Calculated properties

Compound; Symmetry; Case; Theory; Remark; Result
Cs1 Cu1 Se1; #63; -; DFT (r2SCAN); -; "frequency of the lowest Γ-point optical mode (negative values denote imaginary frequencies) 22.38 1/cm; mean high-frequency relative permittivity 4.028; n_avg (long-wavelength limit, mean over directions) 2.007"
K1 N1 O2; #44; -; revPBE0; -; calculated band-gap energy 5.4 eV
Al3 As2 Ga1 P1 Sb1; #1; -; SevenNet-0+D3(BJ) (machine-learned potential); -; "longitudinal sound velocity v_l (polycrystalline) 5.205 km/s; v_t (polycrystal) 2.625 km/s; elastic Debye temperature θ_D 306.6 K"
Rh2AlSi2; P-3m1; on the lattice of Ni2AlSi2; MACE-MPA-0 (machine-learned potential); -; frequency of the lowest Γ-point optical mode (negative values denote imaginary frequencies) 172.7 1/cm
Cu1 Mg1 Zn2; #139; -; BEEF-vdW; -; frequency of the lowest Γ-point optical mode (negative values denote imaginary frequencies) 105.8 1/cm
Ru3 Si1; #225; in the unit cell of Fe3Si; DFT (PBEsol); without LO-TO splitting; highest-frequency Γ mode without LO–TO splitting 411 1/cm
Ga1 In1 Te2; #123; at 3 GPa; DFT (r2SCAN); -; ρ_0 × λ (∥ c) 13.15 10⁻¹⁶ Ω m²
S1 Se1 Te1 Y2; #44; -; RS-DDH; -; calculated band-gap energy 2.6 eV